DFT results

## Cs3BaSbTe [No. 187], element: Ba
r2SCAN+rVV10 results
lowest phonon frequency among zone-center optical and cell-doubling modes (dispersion-corrected r2SCAN): -26 cm-1

## Cs2ThI6 [No. 225], element: Cs
r2SCAN+rVV10 results
lowest phonon frequency among zone-center optical and cell-doubling modes (dispersion-corrected r2SCAN): -12 cm-1

## K2Na2CdP2 [No. 166], element: K
r2SCAN+rVV10 results
lowest phonon frequency among zone-center optical and cell-doubling modes (dispersion-corrected r2SCAN): 4 cm-1

## Cs2Rb3AgSb2 [No. 166]
r2SCAN+rVV10 results
lowest phonon frequency among zone-center optical and cell-doubling modes (dispersion-corrected r2SCAN): 3 cm-1